DFT results

When a C atom (in C13H17HfO4; bonded to O and 3 C) of the adsorbed product of the step O-Hf(MeCp)2(OMe)* + O3 → O-Hf(MeCp)(OMe)(MeCpO3)* (earlier: Hf(MeCp)2Me(OMe) binds at O-H and loses Me as CH4) on (101)-oriented α-cristobalite SiO2 with a single-silanol surface concentration of 4.9 × 10¹⁴ cm⁻² (coverage 0.61 × 10¹⁴ cm⁻²) is calculated with r²SCAN on r²SCAN+rVV10 geometries (remark: the product may have lower forms), the ground-state QTAIM charge of C is 0.41 e, the atoms-in-molecules (AIM) charge on C with the core vacancy present and its charge counted is -0.59 e and the increase in the adsorbate's Bader electron population with the core hole (an overestimate of the charge transfer) is 0.08.
When a C atom (bonded to 3 H and C; one of 4 alike) of intact adsorbed Si(OEt)4 on pristine iridium (111) substrate (coverage 0.98 × 10¹⁴ cm⁻²) is calculated with r²SCAN on r²SCAN+rVV10 geometries, the ground-state QTAIM charge of C is -0.06 e, the atoms-in-molecules (AIM) charge on C with the core vacancy present and its charge counted is -1.14 e, the increase in the adsorbate's Bader electron population with the core hole (an overestimate of the charge transfer) is 0.32 and the range (max − min) of C 1s shifts over like atoms in the initial-state approximation is 0.22 eV.
When a C atom (in C10H9Ru; bonded to 2 C and Ru, and to 3 Ru of the surface) of the adsorbed product of the step RuCp2 → C10H9Ru* + H* (RuCp2 dissociates at a C-H bond of a ring) on (2×2)-O/Ru(0001) (0.25 ML, hcp hollow) (coverage 0.99 × 10¹⁴ cm⁻²) is calculated with r²SCAN on r²SCAN+rVV10 geometries (remark: the product may have lower forms), the ground-state QTAIM charge of C is -0.33 e, the atoms-in-molecules (AIM) charge on C with the core vacancy present and its charge counted is -1.05 e and the increase in the adsorbate's Bader electron population with the core hole (an overestimate of the charge transfer) is 0.79.
We ran r²SCAN on r²SCAN+rVV10 geometries on a C atom (bonded to H and 2 C, and to Mo of the surface; C-C 1.43 to 1.45 Å, C-surface Mo 2.58 Å) of intact adsorbed aniline on bare Mo(110) (coverage 0.89 per nm²) and found that its ground-state QTAIM charge of C is -0.23 e, its atoms-in-molecules (AIM) charge on C with the core vacancy present and its charge counted is -1.25 e and its increase in the adsorbate's Bader electron population with the core hole (an overestimate of the charge transfer) is 0.84.
When a C atom (in C13H17HfO; bonded to 3 H and C; 6.1 Å above the adsorbate-free surface's top heavy atom) of the adsorbed product of the step Si-H* + Hf(MeCp)2Me(OMe) → Si-Hf(MeCp)2(OMe)* + CH4 on Si(100)-(2×1):H with H–Si–Si–H dimers (coverage 0.85 × 10¹⁴ cm⁻²) is calculated with r²SCAN on r²SCAN+rVV10 geometries (remark: the product may have lower forms), the ground-state QTAIM charge of C is 0.03 e, the atoms-in-molecules (AIM) charge on C with the core vacancy present and its charge counted is -1.15 e and the increase in the adsorbate's Bader electron population with the core hole (an overestimate of the charge transfer) is 0.21.
We ran r²SCAN on r²SCAN+rVV10 geometries on a C atom (bonded to 3 H and C; 2.5 Å above the adsorbate-free surface's top heavy atom; one of 2 alike) of intact adsorbed AlEt3 on clean α-Al2O3(0001) slab (coverage 0.73 × 10¹⁴ cm⁻²) (remark: at best metastable, as a reacted form is lower) and found that its ground-state QTAIM charge of C is -0.04 e, its atoms-in-molecules (AIM) charge on C with the core vacancy present and its charge counted is -1.11 e, its increase in the adsorbate's Bader electron population with the core hole (an overestimate of the charge transfer) is 0.12 and its range (max − min) of C 1s shifts over like atoms in the initial-state approximation is 0.31 eV.
We ran r²SCAN on r²SCAN+rVV10 geometries on a C atom (bonded to O and Co; C-O 1.14 Å, C-Co 1.76 Å; one of 5 alike) of intact adsorbed dicobalt hexacarbonyl tert-butylacetylene on bare amorphous InGaZnO4 (coverage 0.86 per nm²) (remark: one small patch, and a learned potential made the glass; less sure, as electrons probably drifted into a level that the hole pulls down) and found that its atoms-in-molecules (AIM) charge on C with the core vacancy present and its charge counted is 0.49 e and its increase in the adsorbate's Bader electron population with the core hole (an overestimate of the charge transfer) is 0.09.
When a C atom (in C5H14AlO; bonded to 3 H and C; one of 2 alike) of reacted AlMe2(OiPr) (turned into C5H14AlO (with H from the slab, on O)) on (111) surface of TiN with a full oxygen overlayer where the next nitrogen layer would lie and hydrogen on every third oxygen atom (coverage 1.08 × 10¹⁴ cm⁻²) is calculated with r²SCAN on r²SCAN+rVV10 geometries (remark: an idealized termination; other products may be lower), the ground-state QTAIM charge of C is 0.02 e and the range (max − min) of C 1s shifts over like atoms in the initial-state approximation is 0.08 eV.